DFT results

wurtzite GaN (P63mc), Pb on Ga's site, charge 0, spin 1/2, about C3v symmetry, nucleus: Ga with 4 N at 1.93 to 1.95 Å, 6.78 Å from the atom with the most spin, mean of 6 alike / r2SCAN on HSE06 geometries / ⁶⁹Ga nuclear quadrupole coupling eQV_zz/h: 3.80 MHz / net unpaired spin inside the atomic Voronoi polyhedron: 0.001 electrons
monoclinic Ga<sub>2</sub>O<sub>3</sub>, (Li<sub>Ga</sub>–Si<sub>Ga</sub>) defect complex, charge 0, spin 1/2, on the Ga site with 4 O at a mean 1.84 Å and the Ga site with 4 O at a mean 1.84 Å, about C1 symmetry, nucleus: Ga with 4 O at 1.81 to 1.89 Å, 1.89 Å from the atom with the most spin / HSE06 / ⁶⁹Ga nuclear quadrupole coupling eQV_zz/h: -24.8 MHz / η<sub>EFG</sub>: 0.73 / net unpaired spin inside the atomic Voronoi polyhedron: -0.006 electrons / integrated s spin density inside the atomic PAW sphere: -0.005 electrons / local p-channel spin population (PAW-sphere projection): -0.010 electrons / atomic d spin population ρ<sub>d</sub> (PAW sphere): 0.005 electrons